Computed values

CoIn3Mg3Pd2 [P-62m, no. 189]
functional: DFT (r2SCAN)
plasma frequency: 3.54 eV
rms Fermi velocity: 5.08 ×10⁵ m/s
resistivity times mean free path: 22.1 ×10⁻¹⁶ Ω m²
lowest plasma frequency: 3.46 eV
highest plasma frequency: 3.70 eV
resistivity times mean free path along best axis: 19.4 ×10⁻¹⁶ Ω m²

Rb2Se3Si [C2/m, no. 12]
functional: r²SCAN+rVV10 shifted to the HSE06 gap
refractive index at long wavelengths: 2.02
electronic permittivity: 4.07
refractive index at 589 nm: 2.10
birefringence at long wavelengths: 0.113
birefringence at 589 nm: 0.136
Abbe number: 17

AcNSb2Sr3 [Immm, no. 71]
functional: r²SCAN+rVV10
mean Bader basin volume (Sr): 21.2 Å³
mean Bader basin volume (Ac): 25.8 Å³
mean Bader basin volume (Sb): 57.4 Å³
mean Bader basin volume (N): 19.2 Å³

Ba6O18PtTi5 [P3m1, no. 156]
functional: DFT (r2SCAN)
elastic constant (C11): 243 GPa
elastic constant (C12): 88.4 GPa
elastic constant (C13): 65.2 GPa
elastic constant (C33): 254 GPa
elastic constant (C44): 60.9 GPa
elastic constant (C14): -4.1 GPa

CuRbSe3U [Cmcm, no. 63]
functional: r²SCAN+rVV10
quadrupole coupling size (Cu): 2.56 MHz
highest NQR line (Cu): 1.40 MHz

AsBrMgS2 [C2/m, no. 12]
functional: r²SCAN+rVV10 shifted to the HSE06 gap
refractive index at 589 nm (at 37° from c): 2.46
refractive index at 589 nm (along b): 3.15
refractive index at 589 nm (at 37° from a): 3.19

AlCsO8Si3 [P-1, no. 2]
functional: DFT (r2SCAN)
formation energy: -3.05 eV/atom

Fe7Ge3 [C2/m]
functional: DFT (r2SCAN)
volume: 12.6 Å³/atom

C3Nb2Zr [Immm, no. 71]
functional: DFT (r2SCAN)
mean Bader basin volume (Zr): 10.8 Å³
mean Bader basin volume (Nb): 11.2 Å³
mean Bader basin volume (C): 12.5 Å³

As3Au [Pmm2, no. 25]
functional: DFT (r2SCAN)
volume: 20.0 Å³/atom

AgHfPd6 [P4/mmm, no. 123]
functional: DFT (r2SCAN)
remark: metallic, and in good metals electrons carry most of the heat
bulk over shear modulus: 3.14
longitudinal sound speed: 4.44 km/s
transverse sound speed: 2.10 km/s
mean sound speed: 2.36 km/s
Debye temperature: 281 K
minimum lattice thermal conductivity: 0.77 W/(m K)

AlPdRhSc [F-43m, no. 216]
functional: DFT (r2SCAN)
mean Bader charge (Sc): 1.61 e
mean Bader charge (Rh): -1.69 e
mean Bader charge (Pd): -1.38 e
mean Bader charge (Al): 1.46 e